Calculated properties

Calculations on gaseous SeH(NH2) (name: amidohydridoselenium) with CCSD(T)//ωB97X-D3(BJ) (remark: not checked against measurements) yield an IP_vert of 9.35 eV, an adiabatic IE of 8.46 eV, an EA (adiabatic, anion made up of loosely associated fragments) of 0.17 eV and an E(neutral) − E(anion) at the optimised anion geometry (weakly bound fragments) of 2.53 eV.
With DFT (r2SCAN), we obtain for Mg on Ru's site at the coherent twin boundary on (111) in Ru (space group Fm-3m) (remark: not checked against measurements; the reference site may not be converged) a segregation energy at the site closest to the fault plane (negative = bound) of 0.166 eV and a segregation energy at the lowest-energy site near the fault (negative = bound) of -0.118 eV.